Computed values

compound & space group & system & functional & result \\
\hline
Co3Pt2Ni3 & P-4m2 & -1.6% biaxial strain in the (001) plane & LDA & lattice constant a 3.513 Å; cell length c 7.255 Å; density ρ 13.78 g/cc; mean distance to the closest neighbouring atom 2.484 Å; shortest center-to-vertex distance in the Co coordination polyhedron 2.484 Å; maximum distance from Co to its first-shell neighbors 2.532 Å \\
GaAlNP & Pmm2 & (001)-plane biaxial strain: -1% & PBE & lattice constant a 3.475 Å; lattice constant b 3.537 Å; cell length c 5.000 Å; density ρ 3.828 g/cc; mean distance to the closest neighbouring atom 2.076 Å; shortest center-to-vertex distance in the P coordination polyhedron 2.286 Å \\
Zn2SO4 & P2/c & (001)-plane biaxial strain: -0.75% & PBE+D3(BJ) & lattice constant a 5.477 Å; lattice constant b 4.370 Å; cell length c 8.234 Å; density ρ 3.830 g/cc; mean distance to the closest neighbouring atom 1.666 Å; shortest center-to-vertex distance in the O coordination polyhedron 1.476 Å \\
WMoN3F3 & Cm & +1.2% biaxial strain in the (100) plane & PBEsol & lattice constant a 7.791 Å; lattice constant b 8.080 Å; cell length c 3.991 Å; density ρ 5.007 g/cc; mean distance to the closest neighbouring atom 1.857 Å; shortest center-to-vertex distance in the N coordination polyhedron 1.698 Å \\